compound  symmetry  case  observed  theory  remark  VBM depth below vacuum [eV]
orthorhombic In₂AlNP₂(010)  Imm2, #44  3.9 Å film  -  LDA  -  4.67
orthorhombic Na₃Sr₂CaSb₂Bi(010)  Amm2, #38  20.9 Å film  -  AM05  -  1.94
tetragonal ordered BeSe₀.₅Te₀.₅(110)  I4̄2d, #122  9.5 Å film  -  r2SCAN  -  5.88
CsAsF4  C2  (100) surface, 7.6 Å film  -  r2SCAN-L  -  6.80
CoTeI  -  point defect Va_Co⁰ in a sheet, 36-atom cell  -  PBEsol  doubtful  4.69
hexagonal KVSe₂(112̄0)  P6₃/mmc, #194  5.2 Å film  -  HSE06  doubtful: the cells may differ in a second way, such as a distortion that only some of them made, so their differences needn't come from the stated change  4.46
TlHgCl3  Pnma  (100) surface, 9.1 Å film  -  HISS  -  7.69
clinopyroxene CaFeGe₂O₆(001)  -  10.4 Å film  -  PBEsol  -  3.48
LiCl  -  (110) thin film, about 12 Å thick  -  HSE06  -  6.82
hexagonal YTlSSe(112̄0)  P6₃mc, #186  8.0 Å film  -  r2SCAN  -  4.79
monoclinic Cs₂Zn₂STe₂(110)  C2/m, #12  8.2 Å film  -  HSE06  -  4.33
ordered Cd₀.₈Zn₀.₂S  -  (010) thin film, about 10 Å thick ({110} on the underlying cubic axes), with O for the outermost S  -  r2SCAN  -  5.47
tetragonal BeTl₂SiTe₄(100)  I4̄2m, #121  8.3 Å film  -  HISS+SOC  -  5.95
tetragonal ordered Cd₀.₄Hg₀.₄Zn₀.₂S(100)  I4̄m2, #119  8.1 Å film  -  HSEsol  -  6.33
tetragonal K₃InBr₄(100)  I4/mmm, #139  16.3 Å film  -  HSE06  -  5.03
monoclinic Hf₃Se₄Te₂  C2/m, #12  2D sheet, 2 layers  -  HSE06+D3  -  5.36
monoclinic SrSnS₂(100)  P2₁/m, #11  8.4 Å film  -  SCAN+rVV10  -  4.66
orthorhombic Sr₂PdO₃(001)  Immm, #71  12.7 Å film  -  r2SCAN  -  2.97
AgZnGaTe3  Cm  (010) surface, 6.5 Å film  -  mTASK  -  5.20
rhombohedral ordered Ga₀.₇₅Al₀.₂₅N(112̄0)  R3m, #160  6.3 Å film  -  HSEsol+SOC  -  6.49
orthorhombic RbLi₂F₃(100)  Immm, #71  7.7 Å film  -  HSE06  -  8.28
orthorhombic Ca₂HfO₄(100)  Pbam, #55  5.7 Å film  -  HISS  -  6.49
ZnTe  R-3m  sheet, 1 layer  ZnTe (cubic): ionisation energy = 5.76 eV (298 K, photoelectric threshold)  LDA  -  5.02
monoclinic CsCdInP₂(100)  C2/m, #12  20.5 Å film  -  PBEsol  -  3.70
rhombohedral ordered In₀.₆Al₀.₄P₀.₈Sb₀.₂(112̄0)  R3m, #160  4.1 Å film  -  PBEsol  -  5.48
CaYO2Cl  C2/m  (010) surface, 5.9 Å film  -  LDA  -  5.43
rhombohedral CaZrO₃(0001)  R3̄, #148  10.1 Å film  -  LDA  -  4.30
ScNbPt2Sn2  Pmn21  (100) surface, 8.8 Å film  -  r2SCAN  -  4.21
monoclinic Lu₂Zr₂O₇(110)  C2/m, #12  16.3 Å film  -  HISS  -  8.16
monoclinic SrHOBr(010)  C2/m, #12  6.4 Å film  -  HSE06  -  6.71
tetragonal AgHg₂BSe₄(100)  I4̄, #82  11.5 Å film  -  HSE12  -  6.15
tetragonal LuCuAs₂(100)  P4/nmm, #129  3.8 Å film  -  HSE06  -  4.67